{"formula": "trigonal TaNbC", "sg": "P3m1, No. 156", "case": "uniaxially strained by -1.5% along [0001]", "xc": "PET-OMAD-S (machine-learned potential)", "volume [Å^3/atom]": 13.6}